Simulation summary

gas-phase dissociation Hf(OMe)3(OSiMe3)⁺ → Hf(OMe)2(OSiMe3)⁺ (rearranged) + OCH3 by ωB97M-V//ωB97X-D3(BJ) (remark: not checked against measurements) → 0 K dissociation energy 1.87 eV
gas-phase dissociation SnMe3(SMe)⁺ → SnMe3 + SMe⁺ (rearranged) by ωB97M-V//ωB97X-D3(BJ) (remark: not checked against measurements) → 0 K dissociation energy 2.88 eV
gas-phase dissociation WOCl4(thf)⁺ → WCl4(thf) + O⁺, thf: tetrahydrofuran by ωB97M-V//ωB97X-D3(BJ) (remark: not checked against measurements) → 0 K dissociation energy 9.87 eV
gas-phase dissociation ScPhCl2⁻ (rearranged) → ScCl2 + Ph⁻ by ωB97M-V//ωB97X-D3(BJ) (remark: not checked against measurements; unsure, as CCSD(T) disagrees) → 0 K dissociation energy 3.85 eV
gas-phase dissociation Hf(OMe)4(OMe2)⁺ (rearranged) → Hf(OMe)3(OMe2)⁺ + OCH3 by ωB97M-V//ωB97X-D3(BJ) (remark: not checked against measurements) → 0 K dissociation energy 1.14 eV
the gas-phase dissociation BMe2(CH2Ph)⁻ (rearranged) → BMe(CH2Ph) + CH3⁻ by ωB97M-V//ωB97X-D3(BJ) (remark: not checked against measurements; the ion is at best metastable) → 0 K dissociation energy 4.01 eV
gas-phase dissociation Pt(MeCp)Me2(NH2)⁻ (rearranged) → Pt(MeCp)Me2⁻ + NH2 by ωB97M-V//ωB97X-D3(BJ) (remark: not checked against measurements) → 0 K dissociation energy 1.48 eV
gas-phase dissociation Cu(acac)(PMe3)⁺ → Cu(PMe3) + acac⁺ (rearranged), acac: acetylacetonato by ωB97M-V//ωB97X-D3(BJ) (remark: not checked against measurements; the double hybrid and the other functionals disagree) → 0 K dissociation energy 6.02 eV
gas-phase dissociation WCl5(NHtBu)⁺ → WCl4(NHtBu) + Cl⁺ by ωB97M-V//ωB97X-D3(BJ) (remark: not checked against measurements; the ion is at best metastable) → 0 K dissociation energy 5.94 eV
gas-phase dissociation Pt(MeCp)Me2(NH2)⁺ → Pt(MeCp)Me2⁺ + NH2 by ωB97M-V//ωB97X-D3(BJ) (remark: not checked against measurements) → 0 K dissociation energy 1.96 eV
gas-phase dissociation In(OH)(Me-amd)2⁺ → In(Me-amd)2 + OH⁺, Me-amd: N,N'-dimethylacetamidinato by ωB97M-V//ωB97X-D3(BJ) (remark: not checked against measurements) → 0 K dissociation energy 9.91 eV
the gas-phase dissociation MoCl5(hmds)⁺ (rearranged) → MoCl4(hmds) + Cl⁺, hmds: bis(trimethylsilyl)amido by ωB97M-V//ωB97X-D3(BJ) (remark: not checked against measurements; the ion is at best metastable) → 0 K dissociation energy 6.02 eV
gas-phase dissociation GeF(hmds)⁻ → Ge(hmds)⁻ + F, hmds: bis(trimethylsilyl)amido by ωB97M-V//ωB97X-D3(BJ) (remark: not checked against measurements) → 0 K dissociation energy 5.44 eV
gas-phase dissociation GaCl2(iPr-amd)⁻ → GaCl(iPr-amd)⁻ + Cl, iPr-amd: N,N'-diisopropylacetamidinato by ωB97M-V//ωB97X-D3(BJ) (remark: not checked against measurements) → 0 K dissociation energy 2.97 eV
gas-phase dissociation PdF(acac)⁻ → Pd(acac)⁻ + F, acac: acetylacetonato by ωB97M-V//ωB97X-D3(BJ) (remark: not checked against measurements) → 0 K dissociation energy 4.91 eV
gas-phase dissociation LaCl2(NEt2)⁻ → LaCl2 + NEt2⁻ by ωB97M-V//ωB97X-D3(BJ) (remark: not checked against measurements) → 0 K dissociation energy 3.99 eV
the gas-phase dissociation Nb(CF3)Cl4⁻ → NbCl4 + CF3⁻ by ωB97M-V//ωB97X-D3(BJ) (remark: not checked against measurements) → 0 K dissociation energy 3.05 eV
the gas-phase dissociation Cr(OAc)3⁻ → Cr(OAc)2 + OAc⁻ by ωB97M-V//ωB97X-D3(BJ) (remark: not checked against measurements) → 0 K dissociation energy 1.83 eV